Computed values

Within r2SCAN+D3(BJ), MgPt3S8 (R-3m) is found to have a lowest q = 0 optical phonon frequency ν_opt (minus sign if imaginary) of 74.81 cm^-1. cubic MgTi₂O₄ was studied in PET-MAD-S 1.6 (machine-learned potential), where its lowest q = 0 optical phonon frequency ν_opt (minus sign if imaginary) equals 145.2 cm^-1. NiSn (P63/mmc) (on the lattice of IrSn) was studied in DFT (PBEsol), where its lowest q = 0 optical phonon frequency ν_opt (minus sign if imaginary) equals 103.4 cm^-1. ordered YSc₀.₅In₀.₅N₂ (#123) ((001) biaxial strain, ε∥ = -1.5%, ε⊥ = 0) was studied in PET-MAD-S 1.6 (machine-learned potential), where its lowest q = 0 optical phonon frequency ν_opt (minus sign if imaginary) equals -101.0 cm^-1.